According to r2SCAN, the Ca-La compound CaLa5 in P-62m has a density of states at the Fermi level of 1.47 per eV per atom.